First-principles data

[DFT (r2SCAN)] K3MnCrO8 [#160], small hole polaron: E_trap = 0.41 eV, height of the level above the top of the valence band = 1.05 eV, lattice deformation energy = 0.64 eV, barrier height for site-to-site hopping = 0.19 eV
[r2SCAN with HSE06 band edges] alumotantite (AlTaO4), Tm incorporated on the Ta sublattice (remark: further charges may be stable; 4f levels left out): (−/2−) defect level above the top of the valence band = 1.44 eV, (−/2−) defect level below the bottom of the conduction band = 3.52 eV
[r2SCAN with HSE06 band edges] α-Mg2SiO4, missing O atom, site 8d at 0.16 0.53 0.28 (remark: further charges may be stable): number of unpaired electrons in the +2 charge state = 0.00, number of unpaired electrons in the +1 charge state = 1, number of unpaired electrons in the 0 charge state = 0.00
[r2SCAN with HSE06 band edges] hexagonal Y(OH)3 [#176], F incorporated on the O sublattice, in the growth that favours it most: defect formation energy at mid-gap = 0.78 eV